First-principles data

4H-SiC (P63mc), As on Si's site next to interstitial H, 4H polytype, charge +1, spin 1/2, on the quasi-cubic site of Si, about Cs symmetry, nucleus: C with 3 Si at 1.89 to 1.90 Å and 1 As at 1.92 Å, 1.92 Å from the atom with the most spin by PBEsol on HSE06 geometries (remark: this charge is never the stable one) => isotropic HFCC for ¹³C 18.1 MHz, axial component b of the carbon-13 hyperfine tensor (A∥ = a + 2b) 7.32 MHz, spin density integrated over the atom's Voronoi cell 0.074 electrons